Calculated properties

Crystal; System; Method; Remark; Thermodynamic charge-state transition energy (+1/0) measured from the valence band top of 4H-SiC [eV]; ε(+1/0) relative to the conduction band minimum of 4H-SiC, measured downward [eV]; (+1/0) charge transition level above the a-SiO2 VBM [eV]; CTL (+1/0) depth below the a-SiO2 CBM [eV]
interstitial C near SiO2 on the (0001) and (000-1) faces of 4H-SiC; 4.5 Å into the amorphous SiO2 from interface 2, the C face, (000-1), of 4H-SiC against SiO2, bonded to 1 O + 1 Si at charge +2, bonded to 1 O + 2 Si at charge -2; DFT-HSE06; "one site in one model; includes a wider rearrangement of the stack; this method missed its lab check"; 0.46; 2.67; 2.65; 4.83